Computed values

| Crystal | Case | Theory | Remark | Peak absorption cross section at the oxygen K edge (1st peak out of 2) [Mb] | Maximum cross-section σ_max of O K-edge absorption peak 2 of 2 [Mb] |
|---|---|---|---|---|---|
| amorphous InGaZnO4 cooled from the melt at 3 K/ps | O atom (of a hydroxyl; neighbours Ga at 1.90 Å (which has 4 O), Ga at 2.03 Å (5 O); H at 0.978 Å; 0.98 Å from the defect) at interstitial H (charge +1; as a hydroxyl; nearest metals Ga at 2.3 Å, Ga at 2.4 Å, In at 2.6 Å, Ga at 3.0 Å and Ga at 3.0 Å), 1 eV line broadening, absolute energy scale set by the measured peak of ZnO | r2SCAN with half a core hole | not checked against measurements; a learned potential made the glass | 0.81 | 1.77 |